Crystal & Symmetry & System & Theory & Result & experiment \\
\hline
NiCoSe2 & P-3m1 & - & DFT (r2SCAN) & density 6.90 g/cm³; energy above competing phases 66 meV/atom; cohesive energy 3.87 eV/atom & - \\
AlYbLaO$_4$ & I4mm & - & DFT (r2SCAN) & density 7.92 g/cm³; energy above competing phases 43 meV/atom; cohesive energy 6.44 eV/atom & - \\
H$_6$O$_{10}$SrS$_2$ & R-3c & - & r²SCAN+rVV10 & density 2.89 g/cm³; energy above competing phases 5 meV/atom; cohesive energy 4.25 eV/atom & - \\
SnAgCa & P-6m2 & - & DFT (r2SCAN) & density 6.01 g/cm³; energy above competing phases -39 meV/atom; cohesive energy 3.30 eV/atom; states at Fermi level 0.22 per eV per atom & - \\
Pa$_2$MnO$_6$ & Cmcm & - & r²SCAN+U & density 9.00 g/cm³; energy above competing phases 5 meV/atom & - \\
Co$_{11}$Nd$_3$B$_4$ & P6/mmm & - & DFT (r2SCAN) & density 8.48 g/cm³; energy above competing phases 73 meV/atom; states at Fermi level 0.71 per eV per atom & - \\
TlNaF$_2$ & Pbcm & - & DFT (r2SCAN) & density 6.26 g/cm³; energy above competing phases 70 meV/atom; cohesive energy 3.58 eV/atom & - \\
BiLa$_2$I$_2$ & P-3m1 & - & DFT (r2SCAN) & density 5.87 g/cm³; energy above competing phases -24 meV/atom; cohesive energy 4.08 eV/atom; states at Fermi level 0.40 per eV per atom & - \\
ReBaO$_3$Cl$_3$ & P2$_1$ & - & r²SCAN+rVV10 & density 4.49 g/cm³; energy above competing phases 31 meV/atom; cohesive energy 4.88 eV/atom & - \\
B$_2$O$_3$ & C2 & - & DFT (r2SCAN) & density 1.85 g/cm³; energy above competing phases 32 meV/atom; cohesive energy 6.69 eV/atom & B2O3 (amorphous, glass): density 1.83 g/cm³ (water-free reference density); B2O3 (hexagonal, P3121): cohesive energy 6.4718 eV per atom (0 K) \\
K2CuAuCl6 & I4/mmm & - & r²SCAN+rVV10 & density 3.67 g/cm³; energy above competing phases 20 meV/atom; cohesive energy 3.08 eV/atom & - \\
perovskite MnNaF$_3$ & - & - & DFT (r2SCAN) & density 3.57 g/cm³; energy above competing phases -10 meV/atom; cohesive energy 4.32 eV/atom & density 3.508 g/cm³ (X-ray density) \\
Bi$_2$K$_3$Br$_9$ & P321 & - & r²SCAN+rVV10 & density 3.99 g/cm³; energy above competing phases 57 meV/atom; cohesive energy 2.81 eV/atom & - \\
Y2RuAl3 & R-3m & - & DFT (r2SCAN) & density 5.21 g/cm³; energy above competing phases 59 meV/atom; cohesive energy 4.83 eV/atom; states at Fermi level 0.64 per eV per atom & - \\
TlPO3 & Pnma & - & r²SCAN+rVV10 & density 5.90 g/cm³; energy above competing phases 14 meV/atom; cohesive energy 4.89 eV/atom & - \\
CuBiS$_2$ & Pnma & - & DFT (r2SCAN) & density 6.35 g/cm³; energy above competing phases -10 meV/atom; cohesive energy 3.38 eV/atom & density 6.38 g/cm³ (emplectite, 298 K, specific gravity) \\
CoLi$_2$Si$_3$ & R-3m & - & DFT (r2SCAN) & density 3.31 g/cm³; energy above competing phases 141 meV/atom; cohesive energy 3.84 eV/atom; states at Fermi level 0.34 per eV per atom & - \\
PdAgLiI$_6$ & R-3 & - & r²SCAN+rVV10 & density 5.74 g/cm³; energy above competing phases 8 meV/atom; cohesive energy 2.44 eV/atom & - \\
RhMgCaH$_6$ & F-43m & - & DFT (r2SCAN) & density 3.52 g/cm³; energy above competing phases 55 meV/atom; states at Fermi level 0.20 per eV per atom & - \\
Rh$_2$ErSi & I4$_1$/amd & NM calculation & DFT-PBE & density 9.46 g/cm³; states at Fermi level 0.41 per eV per atom & - \\
MnIr$_2$Ge & Fm-3m & - & DFT (r2SCAN) & density 15.15 g/cm³; cohesive energy 5.65 eV/atom & - \\
Ni$_4$CuO$_8$ & C2/m & - & r²SCAN+U & density 5.36 g/cm³; energy above competing phases 82 meV/atom; states at Fermi level 0.26 per eV per atom & - \\
Al$_3$AgTe$_5$ & Cc & NM calculation & DFT (r2SCAN) & density 4.82 g/cm³; cohesive energy 3.28 eV/atom & - \\
NiLaPO & P4/nmm & - & DFT (r2SCAN) & density 6.13 g/cm³; energy above competing phases -41 meV/atom; cohesive energy 5.83 eV/atom; states at Fermi level 0.33 per eV per atom & - \\